Computed values

- monoclinic hafnium(IV) oxide, interstitial titanium, μ_tot(q = +1) = 1 μB, μ_tot(q = 0) = 0 μB: DD-r²SCAN (remark: the spin is unsure; the host also self-traps holes; such values missed their lab check) vertical emission energy if radiative (hole capture at charge 0) 4.65 eV, vertical photoionization energy (hole release from charge +1) 6.37 eV